First-principles data

YGaAl (Pnma) | r2SCAN | magnetic moment: 0.00 Bohr magnetons per atom
trigonal YFeI (P-3m1) | r²SCAN+rVV10 | density: 5.71 g/cm3 | energy of cohesion: 4.27 eV/atom | D(E_F): 0.35 per eV per atom
BaInSn (Pnma) | r2SCAN | cell volume per atom: 35.1 Å³/atom
hexagonal Ra2BaAg3P3 (P-62m) | r²SCAN+rVV10 | magnetic moment: 0.00 Bohr magnetons per atom
orthorhombic dimanganese silicate (Fddd) | HSE06 | enthalpy of formation: -2.38 eV/atom; vs measured: Mn2SiO4 (tephroite, Pnma): formation enthalpy = -413.3 kcal/mol (298 K)
K3OsO5 (P3121) | r2SCAN | enthalpy of formation: -1.57 eV/atom
Pb2Bi2O4S (Cmmm) | HSE06 | calculated energy gap: 1.21 eV
monoclinic CrV2O5 (C2/c) | r2SCAN | cell volume per atom: 10.1 Å³/atom